| crystal | system | theory | remark | Bader charge of the reacting O atom at the transition state [e] | Bader charge of the reacting H atom at the transition state [e] | Bader charge of the reacting Ru atom at the transition state [e] | Bader charge of the reacting C atom at the transition state [e] |
|---|---|---|---|---|---|---|---|
| amorphous SiO2 with 4.1 OH per nm² | reaction O-H* + Ru(cymene)(chd) → O-Ru(chd)(cymene·H)* (Ru(cymene)(chd) = (1,3-cyclohexadiene)(p-cymene)ruthenium), 1.45 nm² cell | r2SCAN+rVV10 | one patch of a glass that a learned potential made; the reference surface relaxed to a lower form; the slab has a lower form | -1.52 | 0.26 | 0.76 | -0.12 |